Computed values

| crystal | symmetry | case | method | remark | result |
|---|---|---|---|---|---|
| orthorhombic Ru2AgCu3 | Amm2 | - | HISS | - | electronic density of states near the Fermi level (within about 0.2 eV) 0.589 states/eV per atom |
| trigonal ordered In0.25Ga0.5Al0.25P | P3m1 | neutral P antisite on the Al site (P(Al)), supercell of 32 atoms | r2SCAN | - | average nearest-neighbor outward relaxation at the defect site 0.001 Å; maximum host-atom displacement 0.167 Å |
| orthorhombic Cs2ZrI3Cl3 | Fmm2 | Te atom occupying a Cl lattice site (Te(Cl)) (site 2 of 2), 8.33% Te doping | SOGGA | - | net spin magnetization integrated over the cell 1.001 Bohr magnetons; highest spin moment of any atom 0.364 Bohr magnetons |
| Ca2CdI6 | P-31m | sheet, 1 layer | r²SCAN+rVV10 | - | ΔEf -1.67 eV/atom |
| tetragonal WMo6(101) slab | I4/mmm | 9.3 Å thick layer | r2SCAN | - | mean NN distance 2.612 Å; height difference between the highest and lowest nuclei in the film 8.533 Å; shortest interatomic distance 2.541 Å |
| VSi2 | P3212 | Co substituting for Si, 1 in 18 | r2SCAN | - | substitutional energy 1.43 eV |
| tetragonal Bi2CuO4 | P4/ncc | Pt atom occupying a Cu lattice site (Pt(Cu)), 1-in-4 replacement | TASK | not the ground state | net spin magnetization integrated over the cell 2.999 Bohr magnetons; highest spin moment of any atom 0.624 Bohr magnetons |
| tetragonal BaZnTiSe4(100) slab | P4/nbm | 8.1 Å thick layer | HISS | - | theoretical band gap 3.11 eV |
| cubic SrLaCoH6 | F-43m | - | PBEsol | - | C44 26.20 GPa; highest spin moment of any atom 0.279 Bohr magnetons; νH 0.303; longitudinal acoustic velocity (polycrystalline average) 4.633 km s⁻¹; polycrystalline shear wave velocity 2.464 km s⁻¹; θD from the mean sound velocity 372.3 K |
| tetragonal NbPt3Al2(110) slab | P4/mmm | 8.0 Å thick layer | r²SCAN+SOC | - | electronic density of states near the Fermi level (within about 0.2 eV) 0.555 states/eV per atom |
| SrSbO3 | R3 | - | PBEsol | - | theoretical band gap 2.35 eV |
| trigonal MgZn2Se2Te | P3m1 | neutral Se vacancy (V(Se)) (site 2 of 4), supercell of 48 atoms | DD-r²SCANH | - | theoretical maximum gap around the Fermi energy 1.953 eV; theoretical HOMO-LUMO gap 1.953 eV |